ordered Sc₀.₇₅Ga₀.₂₅N (space group Fmmm) / PET-OMat-S (machine-learned potential) / configurational energy (Pmmm ordering taken as zero): 2.979 meV atom⁻¹
IrRh (space group P4/mmm) / r2SCAN (remark: doubtful) / configurational energy (Pmmm ordering taken as zero): -0.917 meV atom⁻¹
ordered Hf₀.₃₇₅Ti₀.₆₂₅N (space group P4mm) / BLYP (remark: doubtful: it includes the strain energy of another functional's geometry) / configurational energy (Pmmm ordering taken as zero): -5.405 meV atom⁻¹
ordered Sc₀.₇₅In₀.₂₅N (space group Fmmm) / PBE (remark: doubtful: it includes the strain energy of another functional's geometry) / configurational energy (Pmmm ordering taken as zero): 1.851 meV atom⁻¹
ScIn₂AlN₄ (space group C2) / PBEsol (remark: doubtful: it includes the strain energy of another functional's geometry) / configurational energy (Pmmm ordering taken as zero): -26.93 meV atom⁻¹
ordered Mg₀.₇₅Cd₀.₂₅F₂ (space group Cmcm) / PBEsol / configurational energy (Pmmm ordering taken as zero): -20.22 meV atom⁻¹
Ti2CdSi (space group P4/mmm) / PBE+rVV10L (remark: doubtful: it includes the strain energy of another functional's geometry) / configurational energy (Pmmm ordering taken as zero): 29.44 meV atom⁻¹
CsCdI2Br (space group Pmm2) / MACE-MPA-0 (machine-learned potential) / configurational energy (Pmmm ordering taken as zero): -2.540 meV atom⁻¹
SnGeSi₂O₈ (space group Amm2) / WC (remark: doubtful: it includes the strain energy of another functional's geometry) / configurational energy (Pmmm ordering taken as zero): -10.53 meV atom⁻¹
Cs2Pb2Cl3Br3 (space group P-4m2) / PBE+SOC (remark: doubtful: it includes the strain energy of another functional's geometry) / configurational energy (Pmmm ordering taken as zero): 5.698 meV atom⁻¹
CrFeRh2 (space group I4/mmm) / rVV10 (remark: doubtful: it includes the strain energy of another functional's geometry) / configurational energy (Pmmm ordering taken as zero): 3.582 meV atom⁻¹
Ti₂CN (space group Pmmm), P4/mmm order / TPSS (remark: doubtful: it includes the strain energy of another functional's geometry) / configurational energy (Pmmm ordering taken as zero): -14.15 meV atom⁻¹